DFT results

Formula & Space group & System & Functional & Remark & Result \\
\hline
iridium monosilicide (IrSi) & Pnma & F_i, kick-out configuration with F on the Si site, in equilibrium with 1 bar HF and 1 bar H2, provided no compound precipitates & PBEsol on rescaled r²SCAN geometries & not checked against measurements & log10 of the solubility in F atoms per host atom (100 °C) -51.6; log10 of the solubility in F atoms per host atom (400 °C) -30.8; log10 of the solubility in F atoms per host atom (800 °C) -21.0 \\
zinc monoselenide (ZnSe) & - & N_Se-Al_Zn pair, charge 0, C3v symmetry, atom: the defect's Al, with 1 N and 3 Se as neighbours & r2SCAN & - & on-site force constant (stiffest axis, with all other atoms held) 17.9 eV/Å²; on-site force constant (middle axis, with all other atoms held) 8.21 eV/Å²; on-site force constant (softest axis, with all other atoms held) 8.20 eV/Å² \\
F-covered AlN(0001) (3 F per 4 topmost Al) & - & surface F atom (bonded to Al, and to Mo of the adsorbate; 0.1 Å below the adsorbate-free surface's top heavy atom) beside intact adsorbed MoO2Cl2, at a coverage of 1.00/nm² & r²SCAN+rVV10 & the slab has an unscreened polarization field; a bond of the surface opens & bond length F-Al 1.73 Å; bond length F-Mo (to the adsorbate) 2.27 Å \\
indium monophosphide (InP) & - & In_i, M_tot = 1 μ_B at q = +2, M_tot = 0 μ_B at q = +1 & HSE06 & such barriers missed their lab check, and real ones can be far lower & classical capture barrier from the configuration-coordinate curves (electron capture at charge +2) 0.22 eV; Marcus capture barrier (electron capture at charge +2) 0.13 eV; classical capture barrier from the configuration-coordinate curves (hole capture at charge +1) 0.46 eV; Marcus capture barrier (hole capture at charge +1) 0.54 eV \\
CH3CH2I(ads) → CH3CHI(ads) + H(ads) on Ru(0001) with 1.3 nm⁻² of preadsorbed 2,4-dimethylpentadienyl & - & 1.59 nm² cell, dmpd: 2,4-dimethylpentadienyl & optB88-vdW//rev-vdW-DF2 & the same calculation in rev-vdW-DF2 missed its lab check on clean surfaces' barriers; only an estimate, as no saddle converged; the clean surface's cell may differ in width; the clean surface's value is doubtful; further bonds break past the saddle & energy of the transition state less that on the clean surface, both relative to the gas 0.86 eV \\
reaction Cu(hfac)(cod)* + O* → Cu(cyclo[CH2CH2CHCHCH2CHCHCH])(hfac)* + OH* on Cu(111) & - & cod: 1,5-cyclooctadiene, hfac: hexafluoroacetylacetonate & RPBE//rev-vdW-DF2 & a lower minimum lies just before the saddle & activation barrier from the separately adsorbed reactants 1.26 eV \\
Mo2C & Pbcn & F trapped at a vacancy of C, F next to 4 Mo and 2 C & PBEsol on rescaled r²SCAN geometries & not checked against measurements & binding energy of interstitial F to the vacancy (positive if they attract, without zero-point energy) 0.78 eV; binding energy of interstitial F to the vacancy (positive if they attract, with zero-point energy from r2SCAN) 0.74 eV \\
germanium (Ge) & - & Nb_Ge, q = 0, S = 1/2, Nb displaced from the lattice site, akin to an interstitial–vacancy complex & r2SCAN & rough, as its electronic state depends on the k-points & distance from Nb to Ge (the 5th nearest Ge among the neighbors of Nb and of its starting site) 2.69 Å; stretching force constant between Nb and Ge (the 5th nearest Ge among the neighbors of Nb and of its starting site) 4.4 eV/Å²; distance from Nb to Ge (the 6th nearest Ge among the neighbors of Nb and of its starting site) 2.72 Å; stretching force constant between Nb and Ge (the 6th nearest Ge among the neighbors of Nb and of its starting site) 2.9 eV/Å²; distance from Nb to Ge (the 7th nearest Ge among the neighbors of Nb and of its starting site) 2.95 Å; stretching force constant between Nb and Ge (the 7th nearest Ge among the neighbors of Nb and of its starting site) 1.8 eV/Å² \\
zinc-blende boron nitride & - & B_N, M_tot = 1 μ_B at q = -1, M_tot = 0 μ_B at q = -2 & HSE06 & such values missed their lab check & relaxation energy (charge -1, from the geometry of charge -2) 0.75 eV; Huang Rhys factor (charge -1, from the geometry of charge -2) 6.0; effective phonon energy (charge -1, along the -1/-2 configuration coordinate) 117 meV; relaxation energy (charge -2, from the geometry of charge -1) 0.78 eV; Huang Rhys factor (charge -2, from the geometry of charge -1) 5.9; effective phonon energy (charge -2, along the -1/-2 configuration coordinate) 127 meV \\
(0001) face of wurtzite-structure ZnO after hydroxylation, carrying 5.6 OH bridges per nm² & - & C atom (in CH3Ga; bonded to 3 H and Ga) of the adsorbed product of the step O-H* + O-GaMe2* → (O)2GaMe* + CH4 (earlier: GaMe3 binds at O-H and loses Me as CH4), at a coverage of 0.92/nm² & r²SCAN on r²SCAN+rVV10 geometries & the slab has an unscreened polarization field; the product may have lower forms & Bader charge of C (ground state) -0.42 e; Bader charge of C (with the core hole, counting its charge) -1.20 e; adsorbate's gain of Bader electrons with the core hole (which overstates the charge transfer) 0.26 \\
W on Hf's site near the interface of amorphous HfO2 on monolayer WS2 & - & 2.2 Å into the amorphous HfO2 from interface 1, at a site bonded to 7 O & HISS & one site in one model; one charge is only metastable; the defect moves or rebonds away from this site; the same calculation in HSE06 missed its lab check & transition level above valence band of monolayer WS2 (-1/-2) 3.07 eV \\
wurtzite Zn0.67Mg0.33O with 2.08% of the anions replaced by S & - & stress-free, single Zn32Mg16O47S special quasirandom structure, collective polarization reversal through the hexagonal-BN-like intermediate & r2SCAN & not checked against measurements & switching barrier 71.1 meV per formula unit; energy of the reversed state relative to the start, with the dopants left in place 7.5 meV per formula unit; spontaneous polarization (half the charge switched along c) 81.0 μC/cm² \\